Compound	Functional	Remark	Result
TaC(100)/Bi2Al4O9(010)	r2SCAN+rVV10	this method failed a lab check: work of separation	work of separation (WoS) 0.662 J m⁻²
Ccce AuSn4(010) on P-6m2 MoP(10-10), fit 2	r2SCAN+rVV10	-	work of separation (WoS) 1.18 J m⁻²; shortest nearest-neighbor distance across the interface 2.51 Å; contact potential difference (CPD) -1.13 eV